An O vacancy with one H 3.6 Å away (charge 0; as H on metal; the missing O was bonded to 3 In; the metals nearest to the vacant site are In at 2.0 Å, In at 2.0 Å, In at 2.7 Å, In at 3.4 Å and In at 3.5 Å) in a-InZnO (In:Zn = 2:1) was studied in HSE06 hybrid DFT (remark: not checked against measurements; a learned potential made the glass; it may ionize in a larger cell), where its energy above the average of the two neighbouring charge states (positive values indicate a form that is never stable) equals 1.82 eV.

Within HSE06 hybrid DFT, an O vacancy with one H 2.8 Å away (charge 0; as H on metal; the missing O was bonded to 1 In and 2 Ga; the metals nearest to the vacant site are Ga at 2.1 Å, In at 2.2 Å, Ga at 2.6 Å, In at 2.8 Å and Ga at 3.2 Å) in amorphous In-Ga oxide (In:Ga = 1:5) (remark: not checked against measurements; a learned potential made the glass) is found to have an energy above the average of the two neighbouring charge states (positive values indicate a form that is never stable) of 1.03 eV.

Within HSE06 hybrid DFT, an O vacancy holding one H (charge 0; as H on metal; the missing O was bonded to 2 In and 1 Ga; nearest metals Ga at 1.9 Å, In at 2.3 Å, In at 2.4 Å, In at 2.9 Å and Ga at 3.2 Å) in InGaZnO4 in a low-density amorphous state at 5.24 g/cm³ (remark: not checked against measurements; a learned potential made the glass) is found to have an energy above the average of the two neighbouring charge states (positive values indicate a form that is never stable) of 0.98 eV.

Within HSE06 hybrid DFT, an O vacancy with one H 2.1 Å away (charge 0; as H on metal; the missing O was bonded to 1 Ga and 3 Zn; the metals nearest to the vacant site are Ga at 1.7 Å, Zn at 2.1 Å, Zn at 2.4 Å, Zn at 2.4 Å and Zn at 3.3 Å) in a-GaZnO (Ga:Zn = 1:2) (remark: not checked against measurements; a learned potential made the glass; it may ionize in a larger cell) is found to have an energy above the average of the two neighbouring charge states (positive values indicate a form that is never stable) of 0.28 eV.

An O vacancy holding one H (charge 0; as H on metal; the missing O was bonded to 2 In and 2 Ga; nearest metals Ga at 2.0 Å, Ga at 2.0 Å, In at 2.5 Å, In at 2.5 Å and In at 3.5 Å) in amorphous In-Ga-Zn oxide (In:Ga:Zn = 2:3:1) was studied in HSE06 hybrid DFT (remark: not checked against measurements; a learned potential made the glass; a separate and much higher structure than the next lower charge's), where its energy above the average of the two neighbouring charge states (positive values indicate a form that is never stable) equals 1.73 eV.

Within HSE06 hybrid DFT, an O vacancy holding one H (charge 0; as H on metal; the missing O was bonded to 1 In and 3 Zn; nearest metals Zn at 2.0 Å, Zn at 2.0 Å, In at 2.2 Å, Zn at 2.8 Å and In at 3.0 Å) in amorphous In-Ga-Zn-O (In:Ga:Zn = 3:1:1) (remark: not checked against measurements; a learned potential made the glass; it may ionize in a larger cell) is found to have an energy above the average of the two neighbouring charge states (positive values indicate a form that is never stable) of 1.05 eV.